Computed values

Q: What does DFT-PBEsol give for Pd segregant at the Al-terminated Rh(111)/α-Al2O3(0001) coincidence interface (areal solute density 1/0.75 nm⁻², commensurate 3:1 surface cells, θ = 30°, ε(Al2O3) = -2.2%, -2.2%) (remark: the same calculation in r2SCAN missed its lab check; an idealized interface, with no sites tried inside the Al2O3; the cell's two interfaces act on each other across the thin layer)?
A: The solute-induced change in the work of separation per solute atom in the Rice-Wang model, solute on the Rh side after fracture (negative = embrittling) is -0.24 eV.

Q: What does RPBE give for Ti diffusion along the (11-21)[1-100] symmetric tilt grain boundary in hcp Ru (remark: the same calculation in r2SCAN missed its lab check)?
A: The E_m of the substitutional Ti–Ru vacancy pair along [1-100] is 1.39 eV and the E_m of the substitutional Ti–Ru vacancy pair along [11-2-6] is 1.41 eV.